We ran r²SCAN on monoclinic ZnTl2Cs2F6 (C2/m) and found that its electron density of states mass is 1.4 m_e, its effective density of conduction states at 300 K is 4.2e+19 per cm³, its distance to the next conduction band is 0.95 eV, its hole mass is 4.0 m_e, its hole density of states mass is 5.2 m_e and its effective density of valence states at 300 K is 3e+20 per cm³.

When monoclinic MnCs2I2Cl2 (C2/m) is calculated with r2SCAN+U+rVV10, the electron density of states mass is 2.5 m_e, the effective density of conduction states at 300 K is 9.8e+19 per cm³, the distance to the next conduction band of its spin is 0.23 eV, the hole mass is 2.9 m_e, the hole density of states mass is 3.1 m_e and the effective density of valence states at 300 K is 1.4e+20 per cm³.

When orthorhombic InMnYTe3 (Pnma) is calculated with r2SCAN+rVV10, the electron density of states mass is 3.5 m_e, the effective density of conduction states at 300 K is 1.7e+20 per cm³, the distance to the next conduction band of its spin is 0.00 eV, the hole mass is 0.68 m_e, the hole density of states mass is 1.1 m_e and the effective density of valence states at 300 K is 2.9e+19 per cm³.

When triclinic CuCeK2Cl8 (P-1) is calculated with r2SCAN+rVV10, the electron density of states mass is 34 m_e, the effective density of conduction states at 300 K is 4.9e+21 per cm³, the distance to the next conduction band of its spin is 0.01 eV, the hole mass is 14 m_e, the hole density of states mass is 9.3 m_e and the effective density of valence states at 300 K is 7.1e+20 per cm³.

When beta-AlNa3H6 (Fm-3m) is calculated with r²SCAN, the electron density of states mass is 0.42 m_e, the effective density of conduction states at 300 K is 6.7e+18 per cm³, the distance to the next conduction band is 1.40 eV, the hole mass is 1.1 m_e, the hole density of states mass is 2.6 m_e and the effective density of valence states at 300 K is 1e+20 per cm³.

When C10H4Cl4N2O2 (C2/c) is calculated with r2SCAN+rVV10, the electron density of states mass is 6.5 m_e, the effective density of conduction states at 300 K is 4.2e+20 per cm³, the distance to the next conduction band is 0.00 eV, the hole mass is 3.9 m_e, the hole density of states mass is 7.4 m_e and the effective density of valence states at 300 K is 5.1e+20 per cm³.

We ran r²SCAN on orthorhombic BiAgOSe (Pca2_1) and found that its electron density of states mass is 0.25 m_e, its effective density of conduction states at 300 K is 3.1e+18 per cm³, its distance to the next conduction band is 0.09 eV, its hole mass is 0.67 m_e, its hole density of states mass is 1.8 m_e and its effective density of valence states at 300 K is 6.1e+19 per cm³.

We ran r2SCAN+rVV10 on rhombohedral ErRbSeS (R3m) and found that its electron density of states mass is 1.3 m_e, its effective density of conduction states at 300 K is 3.8e+19 per cm³, its distance to the next conduction band is 2.52 eV, its hole mass is 0.78 m_e, its hole density of states mass is 1.6 m_e and its effective density of valence states at 300 K is 5.2e+19 per cm³.

We ran r2SCAN+rVV10 on tetragonal TlLi2Br3 (P-4m2) and found that its electron density of states mass is 0.41 m_e, its effective density of conduction states at 300 K is 6.6e+18 per cm³, its distance to the next conduction band is 1.92 eV, its hole mass is 1.4 m_e, its hole density of states mass is 4.0 m_e and its effective density of valence states at 300 K is 2e+20 per cm³.

When Cr2F5 (C2/c) is calculated with r2SCAN+U, the electron density of states mass is 5.7 m_e, the effective density of conduction states at 300 K is 3.4e+20 per cm³, the distance to the next conduction band of its spin is 0.57 eV, the hole mass is 10 m_e, the hole density of states mass is 13 m_e and the effective density of valence states at 300 K is 1.1e+21 per cm³.

When rhombohedral Pu3ScCs4S8 (R-3m) is calculated with r2SCAN+rVV10, the electron density of states mass is 13 m_e, the effective density of conduction states at 300 K is 1.1e+21 per cm³, the distance to the next conduction band of its spin is 0.00 eV, the distance to the conduction bottom of the other spin is 0.28 eV, the hole mass is 42 m_e and the hole density of states mass is 12 m_e.

When monoclinic V2ZrCaO7 (C2) is calculated with r2SCAN+U, the electron density of states mass is 2.5 m_e, the effective density of conduction states at 300 K is 9.9e+19 per cm³, the distance to the next conduction band of its spin is 0.09 eV, the distance to the conduction bottom of the other spin is 0.94 eV, the hole mass is 5.0 m_e and the hole density of states mass is 3.4 m_e.